{"compound": "LaAlO₃", "space_group": "Imma", "method": "SevenNet-0 (machine-learned potential)", "structural energy difference relative to the Pm3̄m form [meV atom⁻¹]": -6.50}
{"compound": "HfZr₄O₁₀", "space_group": "I4/m", "method": "DFT-PBEsol", "heat of formation [eV per atom]": -3.54}